## tetragonal GeHf2O8Si in I-4
r2SCAN meta-GGA results
remark: doubtful: the result may have an error that comes from the set-up or the analysis
average first-shell bond length around the Hf site: 2.151 angstrom

## monoclinic HfO3Zn in Cm
DFT (PBE) results
average first-shell bond length around the Hf site: 2.072 angstrom

## monoclinic Hf2O9Pb3Sn in Pm
r2SCAN meta-GGA results
average first-shell bond length around the Hf site: 2.068 angstrom

## Hf3NiSi4 in Pm
DFT (PBEsol) results
average first-shell bond length around the Hf site: 2.809 angstrom